Simulation summary

We ran LAK on r2SCAN geometries on an O atom (bonded to 2 In and 1 Ga; 2.77 Å from the defect) at an O vacancy with one H 4.4 Å away (charge -1; as H on metal; the missing O was bonded to 3 In; the metals nearest to the vacant site are In at 1.5 Å, In at 2.2 Å, Ga at 2.5 Å, In at 2.7 Å and In at 3.5 Å) in amorphous In-Ga-Zn oxide (In:Ga:Zn = 3:1:2) (remark: such values missed their lab check; a learned potential made the glass; it may ionize in a larger cell; metals trap two of the electrons, and in HSE06 such forms are almost never as stable as charge +1; includes a lasting rearrangement of the glass) and found that its ¹⁷O quadrupole coupling constant (C_Q) is 4.55 MHz. We ran r²SCAN on N trapped at a vacancy of W in WC in P-6m2 (N next to 5 W and 1 C, host C displaced off the lattice sites) and found that its Bader charge on N is -1.42 e and its volume of the N atom's Bader basin is 10.2 Å³. We ran LC-ωPBE-D3(BJ)/SMD//B3LYP-D4 on the aqueous oxidation of the Si-H bond of Si(SiH3)F2-H (a cluster model of silicon) by H2O2 with F⁻ (3 further explicit waters, etchant at 1 mol/L, its parts already together, multistep oxidation) (remark: this method missed its lab check; the change with temperature is unreliable) and found that its log10 of the Eyring rate constant per bond (s⁻¹) at 80 °C and 1 M preassociated etchant is -1.5. When Si on Zr's site next to Sr on Zr's site in monoclinic ZrO2 in P21/c (charge -1, spin 1/2, about C1 symmetry, nucleus: Zr with 7 O at 2.07 to 2.28 Å, 2.17 Å from the atom with the most spin) is calculated with PBEsol on HSE06 geometries (remark: this charge is never the stable one), the spin density integrated over the atom's Voronoi cell is 0.001 electrons. We ran DD-RSH-CAM on substitutional calcium on the indium site in ordered In0.75Al0.25As in P-43m, No. 215 (chemically ordered alloy) and found that its Ca–As nearest-neighbour bond length for charge 0 is 2.78 angstrom and its magnitude of the Ca displacement from its lattice site for defect charge 0 is 0.34 angstrom. We ran DD-PBE0 on HSE06 geometries on Al on Hf's site next to Ta on Hf's site in HfO2 in Pca21 (charge -1, spin 1/2, about C1 symmetry, nucleus: O with 1 Ta at 2.11 Å and 3 Hf at 2.12 to 2.26 Å, 2.11 Å from the atom with the most spin) (remark: the electron may be partly the host's own; the sign means little, as η is near 1) and found that its e²qQ/h for ¹⁷O is -0.96 MHz. When an N atom (bonded to C and W, and to Ti of the surface) of intact adsorbed W(NtBu)2(NMe2)2 on bare C54-TiSi2(001) (coverage 0.64 per nm²) is calculated with RPBE ΔSCF on r2SCAN+rVV10 geometries (remark: its lab check passed, but had no case like this; the thin slab distorts; the surface is metastable, as it has a lower form; partly dissociated, with a bond stretched by over 18%; a bond of the surface opens), the binding energy of the N 1s photoemission line (zero at the Fermi level, calibrated using one measured line) is 396.43 eV. We ran r2SCAN+rVV10//rev-vdW-DF2 on CH2CH2I adsorbed on Ru(0001) precovered with 4.9 I per nm² (1.02 nm² cell) (remark: the same calculation in rev-vdW-DF2 missed its lab check on clean surfaces; an adsorbed state may be short-lived) and found that its ΔEf (vs. CH4(g), HI(g), H2(g)) is 1.42 eV. When an O atom (bonded to 3 In; 2.65 Å from the defect) at an O vacancy with one H 2.5 Å away (charge -1; as H on metal; the missing O was bonded to 3 In; the metals nearest to the vacant site are In at 1.7 Å, In at 2.0 Å, In at 2.5 Å, In at 3.3 Å and In at 4.0 Å) in amorphous-phase In2O3 is calculated with LAK on r2SCAN geometries (remark: such values missed their lab check; a learned potential made the glass; it may ionize in a larger cell; metals trap two of the electrons, and in HSE06 such forms are almost never as stable as charge +1), the ¹⁷O quadrupole coupling constant (C_Q) is 4.87 MHz. We ran binary-encounter-Bethe (BEB) theory on G0W0 levels//ωB97X-D3(BJ) on gaseous GeCl4(NHMe2) (name: tetrachloro(dimethylamine)germanium) (remark: not checked against measurements) and found that its total electron-impact ionization cross section at 100 eV is 24.4 Å², its total electron-impact ionization cross section at 200 eV is 18.9 Å², its total electron-impact ionization cross section at 500 eV is 10.8 Å² and its total electron-impact ionization cross section at 1000 eV is 6.48 Å². When the aqueous conversion of [Cr(C2H8N2)2(H2O)2]³⁺ (octahedral, quartet, ligand bound by 4 amine N) to [Cr(C2H8N2)(C2H9N2)(OH)(H2O)2]³⁺ (octahedral, quartet, ligand bound by 3 amine N, protonated at amine N) (balanced by liquid water; ligand, in any protonation state: ethylenediamine) is calculated with LC-ωPBE-D3(BJ)/SMD//B3LYP-D4 with no outer waters (remark: not checked against measurements), the standard Gibbs energy difference (products − reactants) at 25 °C is 20.4 kJ mol⁻¹. When Zr-site co-substituted BaZrO3 perovskite (1 Zn + 2 Ta, 8-f.u. cell) (most stable ordering identified (P4/mmm), optimized at zero stress) is calculated with r2SCAN+rVV10 (remark: not checked against measurements; its symmetry isn't settled), the average Zr–ligand bond length is 2.092 angstrom, the length of the shortest bond to any zirconium atom is 2.044 angstrom, the ECN of Zr is 6, the maximum displacement d_max of Zr from its ideal site is 0.00 angstrom and the maximum displacement d_max of O from its ideal site is 0.13 angstrom. We ran r2SCAN+rVV10 on the reaction Zr(OCH3)4* + 4 H* (on O) → Zr vacancy holding 4 H + Zr(OCH3)4(g) at a top Zr atom (originally bonded to 6 O) on bare monoclinic ZrO2(-111) (1.33 nm² cell) (remark: not checked against measurements; a state may be metastable) and found that its etch product desorption energy is 4.71 eV. When NbN (niobium mononitride) in Fm-3m, No. 225 ((100) equi-biaxial tensile straining with free Poisson relaxation perpendicular to the plane) is calculated with GGA-PBEsol (remark: in r2SCAN the structure is unstable, or nearly so, even before it's strained), the true stress averaged over the two in-plane directions at ε_biax = 0.8% is 6.22 GPa, the true stress averaged over the two in-plane directions at ε_biax = 2% is 14.1 GPa, the true stress averaged over the two in-plane directions at ε_biax = 4% is 24.5 GPa, the true stress averaged over the two in-plane directions at ε_biax = 6% is 32.1 GPa, the true stress averaged over the two in-plane directions at ε_biax = 8% is 36.9 GPa and the true stress averaged over the two in-plane directions at ε_biax = 10% is 39.9 GPa. When an O atom (neighbours Zn at 1.89 Å (which has 4 O), In at 2.16 Å (6 O), In at 2.21 Å (6 O)) in In-Zn-O in the amorphous phase (In:Zn at. ratio 2:1) (melt-quench model no. 6, without defects, 1 eV smearing, energy calibration from the experimental ZnO peak position) is calculated with LAK with a full core hole on r2SCAN geometries (remark: not checked against measurements; a learned potential made the glass), the absolute height of the 1st of 3 peaks in the oxygen K-edge absorption spectrum is 1.01 Mb, the σ_peak (O K-edge, 2nd of 3 peaks) is 0.53 Mb and the oxygen K-edge X-ray absorption cross section at peak 3 of 3 is 0.57 Mb. We ran r2SCAN+rVV10 on Al_6 cluster on the clean GaN(10-10) surface (most stable configuration found, no reaction with the surface) (remark: this method missed its lab check; the intact adatom is only metastable; a larger cell may hold a lower, longer shape; the flat form isn't level) and found that its island binding energy per atom with respect to well-separated adatoms (> 0 if bound) is 0.66 eV and its reaction energy for cluster(N) → cluster(N−1) + isolated adatom, all adsorbed is 0.73 eV.